Calculated properties

| crystal | space group | case | method | remark | result |
|---|---|---|---|---|---|
| beta-silicon nitride | - | interstitial H atom paired with an Al-for-Si substitution, charge -1, spin 1/2, about Cs symmetry, nucleus: Si with 4 N at 1.73 to 1.74 Å, 2.71 Å from the atom with the most spin | PBEsol on HSE06 geometries | this charge is never the stable one; the isotropic part lacks core polarization | ²⁹Si a_iso -1.68 MHz; silicon-29 dipolar hyperfine coupling constant (A∥ − A_iso)/2 -0.46 MHz |
| C at an interstitial site near the interface between (11-20)-oriented 4H-SiC and its SiO2 overlayer | - | 0.9 Å into the 4H-SiC from interface 1, bonded to 1 C + 2 Si at charge +2, bonded to 1 C + 3 Si at charge -2 | hybrid DFT (HSE06) | one site in one model; the defect moves or rebonds away from this site; this method missed its lab check | isotropic C-13 hyperfine coupling of the atom with the most spin at charge state +1 49.3 MHz |
| SiH4/Si(100)-(2×1)-H (one H bonded to each dimer atom) | - | not dissociated, surface concentration 0.85E14 cm-2 | RPBE-D3//r2SCAN+rVV10 | not checked against measurements | adsorption energy E_ads (negative = exothermic) -0.18 eV |
| Nb_Al in RuAl(100) (Al termination, depth 2.8 Å) | - | - | rev-vdW-DF2 | - | z(Nb) − z(top atoms of clean surface) -2.85 angstrom; Nb offset from the lattice site 0.04 angstrom; r(Nb–nearest Ru) 2.59 angstrom; r(Nb–nearest Al) 2.93 angstrom; Bader charge of the niobium atom 1.23 e; greatest distance moved by a host atom 0.08 angstrom |
| W(CH2)(CH3)5* dissociation to W(CH3)5* + CH2* on Si-terminated WSi2(112) (tetragonal phase) | - | - | r2SCAN+rVV10//rev-vdW-DF2 | the same calculation in rev-vdW-DF2 missed its lab check; the surface itself rearranges; the barrier may be far too high, as the path may not begin at the reactant's lowest pose; no saddle, as the path falls straight to the products | proposed-path barrier height above the adsorbed initial state 0.16 eV |
| amorphous indium gallium zinc oxide with an atomic ratio of In:Ga:Zn = 3:1:2 | - | O atom (bonded to 3 In and 1 Zn; 3.80 Å from the defect) at interstitial H (charge -1; as H on metal; nearest metals Zn at 1.8 Å, In at 1.9 Å, In at 2.8 Å, Zn at 3.1 Å and Ga at 3.3 Å) | DFT (r2SCAN) | such values missed their lab check; a learned potential made the glass; usually not the lowest form at this charge; the sign means little, as η is near 1 | electric quadrupole coupling constant C_Q of the O-17 nucleus 1.18 MHz; EFG asymmetry parameter η 0.94 |
| quartz (silica) | P3221 | C-for-Si substitution paired with a C-for-O substitution, charge +2, C1 symmetry, local vibrational mode: the 4th highest of 4, shared by the defect's C and C, in a phonon gap | DFT (r2SCAN) | - | mode kinetic energy fraction on the second of the defect's two C atoms 0.43; fractional contribution to the mode's kinetic energy from the larger contributor of 2 oxygen atoms 1.26 Å from the defect's carbon 0.18; mode kinetic energy fraction on O at 1.26 Å from the defect C atom (lower value of 2 such neighbors) 0.17; kinetic energy distribution (KED) fraction for one of the two C atoms in the defect 0.16; polar angle θ of the displacement relative to c (other C of the two in the defect) 32 deg |
| interstitial oxygen in amorphous indium gallium zinc oxide (In:Ga:Zn = 2:3:1) | - | at a site where it rests at charge 0 as a peroxide ion, with O bonded to In at 2.12 Å, In at 2.19 Å, and O bonded to Ga at 2.00 Å, Ga at 2.03 Å, Fermi level at the conduction band minimum, against ½O2 | HISS | a learned potential made the glass; not checked against measurements, and a related check on crystals missed; a single hole may be bound too weakly; one site in one model | formation energy in charge state -1 -0.37 eV |